DFT results

When tetragonal Ir5Ni3 (space group I-4m2, no. 119) is calculated with PBEsol+DMFT, the largest long-lived d-shell local moment in the paramagnetic state is 0.179 Bohr magnetons, the largest instantaneous d-shell moment m_inst is 1.071 Bohr magnetons and the quasiparticle mass enhancement is 1.237.
We ran HSE06+D3(BJ) on trigonal Pd3TeSSe4 (space group P3m1, no. 156) and found that its N(E) within ~0.2 eV of E_F is 0.309 states/eV per atom.
We ran WC on orthorhombic MgSnZn2O4 (space group Pmm2, no. 25) (remark: doubtful: it includes the strain energy of another functional's geometry) and found that its formation enthalpy is -1.65 eV per atom.
When tetragonal MgV4Co5 (space group P4/mmm, no. 123) is calculated with LAK (remark: doubtful: it includes the strain energy of another functional's geometry), the formation enthalpy is -0.08 eV per atom.